With r2SCAN, we obtain for CaPd2Al (P63/mmc) a r2SCAN square-wire resistivity ρ (w = 8 nm, T = 300 K, any SOC correction included) of 14.7 uOhm cm, a Drude relaxation time at 300 K (r2SCAN, with any spin-orbit correction) of 14.0 fs, a phonon contribution to the resistivity at 77 K from Ziman's formula with the r2SCAN functional and any spin-orbit coupling (SOC) correction of 1.64 uOhm cm, a Drude plasma frequency from r2SCAN, SOC-corrected where applicable of 6.26 eV, a relative increase in electron-phonon resistivity with temperature at 300 K in r²SCAN (spin-orbit correction included, if any) of 0.355 % per K and a ratio of worst-direction to best-direction resistivity in r2SCAN, after any SOC correction of 2.25.